Computed values

ordered Ge$_{1.5}$Si$_{1.5}$N$_4$ [No. 6], +1% uniaxial deformation along [001], cell otherwise fixed; DFT-PBEsol; mean electron mass 0.37 electron masses